DFT results

r2SCAN gives hexagonal Zr5Sn in P-62m, No. 189 a CIE L* of 81, an a* coordinate in CIELAB color space of 2, a CIE 1976 b* coordinate of 3 and a CIELAB chroma C* of 3.

r2SCAN gives cubic Dy4NiGa12 in Im-3m, No. 229 a CIE L* of 84, an a* coordinate in CIELAB color space of -1, a CIE 1976 b* coordinate of 0.00 and a CIELAB chroma C* of 1.

r²SCAN+rVV10 predicts that rhombohedral SrYBi2 in R-3m, No. 166 has a CIE L* of 63, an a* coordinate in CIELAB color space of -2, a CIE 1976 b* coordinate of 10 and a CIELAB chroma C* of 10.

r2SCAN predicts that orthorhombic Cu5Zn7In in Imm2, No. 44 has a CIE L* of 92, an a* coordinate in CIELAB color space of -1, a CIE 1976 b* coordinate of 2 and a CIELAB chroma C* of 2.

r2SCAN predicts that rhombohedral LaMnCo2 in R-3m, No. 166 has a CIE L* of 80, an a* coordinate in CIELAB color space of -1, a CIE 1976 b* coordinate of 8 and a CIELAB chroma C* of 8.

r2SCAN predicts that monoclinic Pt4Ge3Si in Pm, No. 6 has a CIE L* of 75, an a* coordinate in CIELAB color space of 0.00, a CIE 1976 b* coordinate of -5 and a CIELAB chroma C* of 5.

r2SCAN gives tetragonal ZrRuPt2 in P4/mmm, No. 123 a CIE L* of 79, an a* coordinate in CIELAB color space of -5, a CIE 1976 b* coordinate of -3 and a CIELAB chroma C* of 6.

r2SCAN predicts that orthorhombic Ni6GeB2 in Immm, No. 71 has a CIE L* of 80, an a* coordinate in CIELAB color space of 0.00, a CIE 1976 b* coordinate of 6 and a CIELAB chroma C* of 6.

r2SCAN gives orthorhombic BaAg3Ga in Fmm2, No. 42 a CIE L* of 83, an a* coordinate in CIELAB color space of -2, a CIE 1976 b* coordinate of 4 and a CIELAB chroma C* of 4.

r2SCAN gives tetragonal BaAgInSn2 in I4mm, No. 107 a CIE L* of 79, an a* coordinate in CIELAB color space of 1, a CIE 1976 b* coordinate of 1 and a CIELAB chroma C* of 1.

r2SCAN gives SrRh3B2 in P6/mmm a CIE L* of 75, an a* coordinate in CIELAB color space of 0.00, a CIE 1976 b* coordinate of 10 and a CIELAB chroma C* of 10.

r2SCAN predicts that orthorhombic NiRu2Al3 in Cmmm, No. 65 has a CIE L* of 73, an a* coordinate in CIELAB color space of 4, a CIE 1976 b* coordinate of -1 and a CIELAB chroma C* of 4.

r²SCAN+rVV10 gives Zr2BBr2 in R-3m a CIE L* of 56, an a* coordinate in CIELAB color space of 15, a CIE 1976 b* coordinate of 7 and a CIELAB chroma C* of 16.

r2SCAN predicts that La2Pd5Cu2In in P4/mbm has a CIE L* of 78, an a* coordinate in CIELAB color space of 0.00, a CIE 1976 b* coordinate of 3 and a CIELAB chroma C* of 3.

r2SCAN predicts that tetragonal IrCu4Zn5 in P4/mmm, No. 123 has a CIE L* of 83, an a* coordinate in CIELAB color space of 4, a CIE 1976 b* coordinate of 9 and a CIELAB chroma C* of 10.

r2SCAN gives BaAg2Ga2 in P4/nmm a CIE L* of 86, an a* coordinate in CIELAB color space of -4, a CIE 1976 b* coordinate of 5 and a CIELAB chroma C* of 6.

r2SCAN predicts that V2CuSb3 in P-4m2 has a CIE L* of 77, an a* coordinate in CIELAB color space of -2, a CIE 1976 b* coordinate of -1 and a CIELAB chroma C* of 2.

r2SCAN gives monoclinic YScAu6 in C2/m, No. 12 a CIE L* of 76, an a* coordinate in CIELAB color space of 0.00, a CIE 1976 b* coordinate of 11 and a CIELAB chroma C* of 11.

r²SCAN+rVV10 gives tetragonal Ba4AuZn in P4/mmm, No. 123 a CIE L* of 76, an a* coordinate in CIELAB color space of 0.00, a CIE 1976 b* coordinate of 8 and a CIELAB chroma C* of 8.

r2SCAN gives orthorhombic Ca2Sn3 in Cmce, No. 64 a CIE L* of 78, an a* coordinate in CIELAB color space of 2, a CIE 1976 b* coordinate of -4 and a CIELAB chroma C* of 5.

r2SCAN gives cubic Ca4AgIn12 in Im-3m, No. 229 a CIE L* of 90, an a* coordinate in CIELAB color space of 0.00, a CIE 1976 b* coordinate of 4 and a CIELAB chroma C* of 4.

r2SCAN predicts that Y3ZnAl2 in P4/mmm has a CIE L* of 81, an a* coordinate in CIELAB color space of 0.00, a CIE 1976 b* coordinate of 1 and a CIELAB chroma C* of 1.

r2SCAN gives tetragonal Sr2MgAl3Ge4 in P-4m2, No. 115 a CIE L* of 74, an a* coordinate in CIELAB color space of -1, a CIE 1976 b* coordinate of -9 and a CIELAB chroma C* of 9.

r2SCAN predicts that tetragonal La2Ni4Sb3P in P-4m2, No. 115 has a CIE L* of 75, an a* coordinate in CIELAB color space of -2, a CIE 1976 b* coordinate of 6 and a CIELAB chroma C* of 6.

r2SCAN gives ScAuSi in P-62m a CIE L* of 75, an a* coordinate in CIELAB color space of -2, a CIE 1976 b* coordinate of 2 and a CIELAB chroma C* of 3.

r2SCAN predicts that tetragonal Cu5InGe in P4/mmm, No. 123 has a CIE L* of 82, an a* coordinate in CIELAB color space of 7, a CIE 1976 b* coordinate of 9 and a CIELAB chroma C* of 12.

r2SCAN predicts that tetragonal Sc4Pd3Cu in P4/mmm, No. 123 has a CIE L* of 70, an a* coordinate in CIELAB color space of 8, a CIE 1976 b* coordinate of 23 and a CIELAB chroma C* of 24.

r2SCAN gives orthorhombic La2NiGe3 in Pmm2, No. 25 a CIE L* of 74, an a* coordinate in CIELAB color space of 3, a CIE 1976 b* coordinate of 2 and a CIELAB chroma C* of 4.

r²SCAN+rVV10 gives monoclinic La6Ge2AsSe3 in C2/m, No. 12 a CIE L* of 61, an a* coordinate in CIELAB color space of 1, a CIE 1976 b* coordinate of -5 and a CIELAB chroma C* of 5.

r2SCAN gives LaMg2Al9 in R-3m a CIE L* of 90, an a* coordinate in CIELAB color space of 0.00, a CIE 1976 b* coordinate of 0.00 and a CIELAB chroma C* of 0.00.

r2SCAN gives tetragonal Y5Sc4In4 in I4/m, No. 87 a CIE L* of 77, an a* coordinate in CIELAB color space of 2, a CIE 1976 b* coordinate of 6 and a CIELAB chroma C* of 6.

r2SCAN predicts that Rh6PtCu in C2/m has a CIE L* of 91, an a* coordinate in CIELAB color space of 0.00, a CIE 1976 b* coordinate of 2 and a CIELAB chroma C* of 2.